Computed values

Formula  Space group  Case  Functional  Remark  Result
Y4AsTe3  I4/mmm  (100) surface, 15.0 Å film  PBEsol  -  density of states within about 0.2 eV of the Fermi energy 0.448 states/eV per atom
Co2Fe3Ni3  #99  (110) surface, 3.4-Å-thick slab  GAM  -  density of states within about 0.2 eV of the Fermi energy 1.133 states/eV per atom; spin polarization around the Fermi energy -81.70 %; largest on-site spin moment 3.073 Bohr magnetons
CHf2Se  #160  (11-20) surface, 10.1-Å-thick slab  HSE06  -  density of states within about 0.2 eV of the Fermi energy 0.218 states/eV per atom
Ag2K  #194  (10-10) surface, 5.0-Å-thick slab  r2SCAN+D3(BJ)-ATM  doubtful  density of states within about 0.2 eV of the Fermi energy 0.310 states/eV per atom